Calculated properties

Q: What does DFT-HSE06 give for Hg on Hf's site in monoclinic HfO2 (P21/c) (net spin 1 μB at charge -1 and 0 μB at charge -2) (remark: such energies were too low in their lab check)?
A: The vertical emission energy if radiative (electron capture at charge -1) is 3.32 eV and the vertical photoionization energy (electron release from charge -2) is 5.09 eV.

Task: estimate the DFT-r2SCAN result for interstitial N in beta-Si3N4 (P63/m) (net spin 1 μB at charge -2 and 0 μB at charge -3, in a metastable form at charge -2) (remark: one charge is never the lowest (negative U); an unsure charge correction; such energies were too low in their lab check).
Answer: vertical emission energy if radiative (electron capture at charge -2) 2.62 eV and vertical photoionization energy (hole release from charge -2) 2.37 eV

Q: What does HISS give for the H-Mg pair (H_{i}–Mg_{Si}) in alpha-quartz silica (P3_221) (net magnetization 1 μB (q = +2), 0 μB (q = +1)) (remark: it has rearranged away from the named sites; the same atoms are lower as another defect; such values missed their lab check)?
A: The vertical emission energy if radiative (electron capture at charge +2) is 6.13 eV and the vertical photoionization energy (hole release from charge +2) is 2.84 eV.

Q: What does DFT-r2SCAN give for substitutional Pt (Pt_{Si}) in diamond cubic silicon (net magnetization 1 μB (q = +1), 0 μB (q = 0)) (remark: the spin is unsure; such energies were too low in their lab check)?
A: The vertical emission energy if radiative (electron capture at charge +1) is 0.41 eV, the vertical photoionization energy (electron release from charge 0) is 0.66 eV, the vertical emission energy if radiative (hole capture at charge 0) is 0.11 eV and the vertical photoionization energy (hole release from charge +1) is 0.37 eV.

Q: What does DFT-r2SCAN give for a vacancy of O next to interstitial H in β-Ga2O3 (C2/m) (on the O site with 3 Ga neighbours at a mean 1.91 Å, net spin 1 μB at charge +2 and 0 μB at charge +1, in a metastable form at charge +1) (remark: one charge is never the lowest (negative U); the pair isn't bound at some charges; such energies were too low in their lab check)?
A: The vertical emission energy if radiative (electron capture at charge +2) is 0.60 eV and the vertical photoionization energy (electron release from charge +1) is 2.90 eV.

Q: What does DFT-HSE06 give for Si on N's site in wurtzite GaN (P63mc) (net spin 1 μB at charge +4 and 0 μB at charge +3, in a metastable form at charge +4) (remark: it has rearranged away from the named sites; one charge is never the lowest (negative U); the same atoms are lower as another defect; an unsure charge correction; such energies were too low in their lab check)?
A: The vertical emission energy if radiative (electron capture at charge +4) is 1.89 eV, the vertical photoionization energy (electron release from charge +3) is 3.21 eV and the vertical photoionization energy (hole release from charge +4) is 1.32 eV.

Task: estimate the DD-r²SCAN result for Zr-site Hg (Hg_{Zr}) in monoclinic zirconia (P2_1/c) (net spin moment: 0 μB for charge 0, 1 μB for charge -1, metastable defect configuration for charge -1) (remark: one charge is never the lowest (negative U); the host also self-traps holes; such values missed their lab check).
Answer: vertical emission energy if radiative (hole capture at charge -1) 2.57 eV and vertical photoionization energy (hole release from charge 0) 5.66 eV

Q: What does DFT-r2SCAN give for Hf-site Ga (Ga_{Hf}) in ordered Hf0.5Zr0.5O2 (Pc) (net magnetization 1 μB (q = 0), 0 μB (q = -1)) (remark: the same atoms are lower as another defect; such energies were too low in their lab check)?
A: The vertical emission energy if radiative (electron capture at charge 0) is 3.12 eV.